Simulation summary

Pt$_{2}$SSe$_{5}$Sn (No. 8), freestanding sheet, 2-layer-thick film
functional: PBE+D3(BJ)
remark: doubtful
CBM depth below vacuum: 4.82 eV

BeCd4Se2Te3 (Cm), (010) surface, 8.7 Å film
functional: PBEsol
CBM depth below vacuum: 3.90 eV

SnSi2 (I-4m2), (100) surface, 4.1 Å film, hydrogen-capped
functional: r²SCAN
CBM depth below vacuum: 3.38 eV

(1 0 0)-oriented Hg$_{3}$MgTe$_{5}$Zn surface (No. 44), slab thickness = 4.5 Å
functional: r²SCAN
CBM depth below vacuum: 3.57 eV

alpha-MgCl2 (R-3m), sheet, 1 layer
functional: HSE06@PBE
CBM depth below vacuum: 1.75 eV

Al2O3 (R3m), (11-20) surface, 9.1 Å film
functional: vdW-DF-cx
CBM depth below vacuum: 3.33 eV
experiment: Al2O3 (phase not stated): electron affinity = 1.92 eV

(1 1 0)-oriented B3 aluminum monophosphide surface, slab thickness = 9.7 Å
functional: HSE06
CBM depth below vacuum: 4.57 eV

(11$\bar{2}$0)-oriented AlInO$_{3}$ surface (No. 161), slab thickness = 7.8 Å
functional: PBE
CBM depth below vacuum: 4.81 eV

rock-salt ZnO (Fm-3m), (110) surface, 9.0 Å film
functional: PBEsol+D3(BJ)
CBM depth below vacuum: 4.84 eV
experiment: ZnO (phase not stated): electron affinity = 4.1 eV (from conduction band level)

BiSbSeTe$_{2}$ (No. 160), freestanding sheet, 2-layer-thick film
functional: HSE06
remark: doubtful
CBM depth below vacuum: 4.43 eV

Sc5AlN6 (C2/m), (100) surface, 6.6 Å film
functional: HSE06+D3(BJ)
CBM depth below vacuum: 2.21 eV

(0 0 1)-oriented sodium tetrathiophosphate surface (No. 217), slab thickness = 17.3 Å
functional: PBE+D3
CBM depth below vacuum: 3.47 eV

(11$\bar{2}$0)-oriented InO$_{3}$Sc surface (No. 161), slab thickness = 10.8 Å
functional: HSEsol
CBM depth below vacuum: 4.20 eV

(0 1 0)-oriented ordered Hf$_{0.5}$Zr$_{0.5}$Se$_{2}$ surface (No. 11), slab thickness = 4.0 Å
functional: PBEsol
CBM depth below vacuum: 4.37 eV

(11$\bar{2}$0)-oriented Al$_{2}$AsInP$_{2}$ surface (No. 156), slab thickness = 6.0 Å
functional: PBEsol
CBM depth below vacuum: 5.01 eV

cadmium(II) selenide, film, in (110) orientation,, ≈9 Å thick, Se → Te substitution at the outermost Se sites
functional: PBEsol
CBM depth below vacuum: 4.00 eV

(0 1 0)-oriented Cd$_{2}$Hg$_{3}$S$_{3}$Te$_{3}$Zn surface (No. 8), slab thickness = 19.5 Å
functional: PBEsol
CBM depth below vacuum: 5.01 eV

Hf$_{2}$S$_{3}$Se$_{3}$Ti (No. 8), freestanding sheet, 1L
functional: HSE06
CBM depth below vacuum: 5.11 eV

Sr2HfZrO6 (I4/m), (100) surface, 11.6 Å film
functional: PBE
CBM depth below vacuum: 2.10 eV

(0 1 0)-oriented orthorhombic silver indium disulfide surface, slab thickness = 8.2 Å
functional: WC
CBM depth below vacuum: 4.65 eV

titanium(IV) oxide, film, in (110) orientation,, thickness ≈ 8 Å
functional: RPBE
CBM depth below vacuum: 3.97 eV

(0 1 0)-oriented orthorhombic dicadmium stannate surface, slab thickness = 14.9 Å
functional: HSE06@PBE
CBM depth below vacuum: 5.25 eV

(11$\bar{2}$0)-oriented ordered Ga$_{0.5}$Al$_{0.5}$As surface (No. 156), slab thickness = 8.0 Å
functional: PBE+D4
CBM depth below vacuum: 3.91 eV

1T-platinum(IV) selenide (No. 164), freestanding sheet, 2-layer-thick film
functional: LDA
CBM depth below vacuum: 4.88 eV

Pb2SSe (P4mm), (110) surface, 9.2 Å film
functional: PBEsol
CBM depth below vacuum: 3.74 eV

(1 0 0)-oriented ordered Ge$_{0.5}$Si$_{0.5}$O$_{2}$ surface (No. 31), slab thickness = 7.0 Å
functional: PBE+D3(BJ)
CBM depth below vacuum: 6.03 eV

ZrTiS6, sheet
functional: LDA
remark: doubtful
CBM depth below vacuum: 5.46 eV

NaC (I41/acd), (110) surface, 4.8 Å film
functional: PBEsol
CBM depth below vacuum: 0.83 eV

(0 1 0)-oriented ordered In$_{0.2}$Ga$_{0.8}$P surface (No. 8), slab thickness = 3.9 Å
functional: r²SCAN
CBM depth below vacuum: 3.62 eV

stishovite (silicon(IV) oxide) (No. 136), (0 0 1) surface plane, slab thickness = 16.2 Å
functional: PBE
CBM depth below vacuum: 4.22 eV
experiment: SiO2 (amorphous): electron affinity = 0.9 eV (298 K)

Mg3H2Cl4, (100) film, about 7 Å thick (on the ordered crystal's own axes), with I for the outermost Cl
functional: PBE
CBM depth below vacuum: 3.14 eV

(11$\bar{2}$0)-oriented CaMgTe$_{2}$ surface (No. 156), slab thickness = 11.8 Å
functional: LAK
CBM depth below vacuum: 2.52 eV